Computed values

According to PET-OMAD-S+D3(BJ) (machine-learned potential), NaLiBe2As2 (P-3m1) has a heat of formation of -0.40 eV/atom.
According to PBEsol, a neutral oxygen vacancy (site 1 of 4) in Ge2O7SnZn (C2, no. 5) (relative to the pure elements, supercell of 33 atoms) has an E_f of 2.92 eV.